Within hybrid DFT (HSE06), Ba2CoO3 [Immm] is found to have a maximum atom-resolved spin moment of 0.972 μB.
bismuth oxytelluride [I4/mmm] ((110) biaxial strain, ε = +1.6%) was studied in DFT (r2SCAN), where its DOS within ~0.2 eV of E_F equals 0.039 states/eV per atom, its E_strained − E_unstrained equals 4.775 meV/atom and its average in-plane stress (σ_xx + σ_yy)/2 (tensile > 0) equals 2.270 GPa.
Within HISS, MoRu3Si4 [R3] (remark: without LO-TO splitting) is found to have a highest-frequency Γ mode without LO–TO splitting of 462 cm⁻¹.
Ba2MgS2Cl2 [I4/mmm] was studied in MS1, where its hole effective mass m_h* harmonically averaged over directions equals 0.829 m0.
Within r²SCAN+SOC, TiW3 [Immm] is found to have an atomic volume of 15.8 A^3/atom.
Within PET-OMAD-S (machine-learned potential), ScAu2Sn [I4/mmm] (remark: doubtful) is found to have a lowest optical-branch frequency at the BZ center (negative for an imaginary mode) of 77.91 cm⁻¹.
SrSnC [P4/nmm] (lattice fixed to that of SrSnN) was studied in DFT (r2SCAN), where its average nearest-neighbour interatomic distance equals 2.192 Å and its average first-shell bond length around the C site equals 2.006 Å.
AlLaZnIn2 [I4mm] was studied in vdW-DF3-opt1, where its atomic volume equals 22.7 A^3/atom.
Within HSE06+D3, indium monosulfide [R-3m] ([11-20], [0001] shear strain component = +1.5%) is found to have a lowest optical-branch frequency at the BZ center (negative for an imaginary mode) of 46.57 cm⁻¹.
ordered SrScIn0.75Ga0.25 [I4mm] (+1% uniaxial strain parallel to [110]) was studied in DFT (PBEsol), where its unit-cell parameter a equals 6.958 Å, its lattice parameter c equals 15.08 Å, its ρ_calc equals 4.297 g/cm^3, its average nearest-neighbour interatomic distance equals 3.014 Å, its minimum first-shell distance around In equals 2.934 Å and its maximum distance from In to its first-shell neighbors equals 3.648 Å.
MgO2 [Pa-3] was studied in SCAN, where its atomic volume equals 9.3 A^3/atom.
ReAg8 [I4/mmm] (lattice fixed to that of RePt8) was studied in AM05, where its magnetic moment equals 0.15 μB per atom.
half-Heusler MgPtSb ((110) biaxial strain, ε = +1%) was studied in vdW-DF-cx (remark: without LO-TO splitting), where its highest-frequency Γ mode without LO–TO splitting equals 240 cm⁻¹.
Within DFT (r2SCAN), AlSiCN [P3m1] (at 8 gigapascals) is found to have a dilatation ΔV/V of -3.385 %.
Within DFT (r2SCAN), Cd2SiS4 [I-42m] (ε = +3% along [100], all other strain components zero) is found to have an average nearest-neighbour interatomic distance of 2.257 Å, a minimum first-shell distance around Si of 2.134 Å and a maximum distance from Si to its first-shell neighbors of 2.134 Å.
W2ZnSe4 [Fd-3m] was studied in DFT (PBEsol), where its lowest optical-branch frequency at the BZ center (negative for an imaginary mode) equals -256.4 cm⁻¹.